Q: What does PBEsol give for scandium-doped HfO2, antipolar orthorhombic phase (Pbca), 6.25% of cation sites doped, 1.56% of oxygen sites vacant as compensation (epitaxially strained to the (111) plane of the polar phase at +3% biaxial strain, in its own lowest-energy orientation, single Hf30Sc2O63 SQS) (remark: not checked against measurements)?
A: The shortest edge of the pseudocubic cell is 5.072 Å, the middle edge of the pseudocubic cell is 5.104 Å and the longest edge of the pseudocubic cell is 5.287 Å.

Task: estimate the ωB97M-V/SMD//B3LYP-D4 result for the aqueous Ti(OH)3-OTi(OH)3 + OH⁻ reaction (Ti–O cleavage, TiO2 cluster model) (1 extra explicit H2O, 1 M etchant, hydrolysis) (remark: this method missed its lab check; the metal has fewer neighbors than in many solids, so may react far more easily than its film; the metal may hold too few waters; with so few waters the barrier may be far off; ωB97M-V's barriers on metals are below measured ones; forms with a further bridge, which can be much lower, were left out).
Answer: Gibbs energy barrier at 25 °C (largest rise from the reactants or any minimum reached first) 29.0 kJ/mol and log10 of the Eyring rate per bond in s⁻¹ (25 °C, 1 mol/L of etchant) 7.7

Q: What does rev-vdW-DF2 give for the reaction Cu(dmap)* + H* → Cu* + Hdmap* on Al/Cu-terminated θ-CuAl2(101) (Hdmap: 1-dimethylamino-2-propanol, dmap: 1-dimethylamino-2-propoxide) (remark: this method puts whole depositions too far uphill)?
A: The reaction energy (each species adsorbed separately) is 0.77 eV.

Q: What does r2SCAN ΔSCF give for a nearest-neighbor Be(C)–Mg(C) pair in C (Fd-3m) (charge -2, atom: C with 3 C at 1.51 to 1.55 Å, 1 Be at 1.61 Å and 1 Mg at 2.25 Å, 1.6 Å from the defect) (remark: such values missed their lab check; one k-point can split like atoms by about 0.3 eV)?
A: The core-level C 1s binding-energy shift (relative to the perfect crystal) is -3.05 eV, the initial-state part of the C 1s shift (relative to the perfect crystal) is -3.12 eV and the final-state (screening) part of the C 1s shift (relative to the perfect crystal) is 0.07 eV.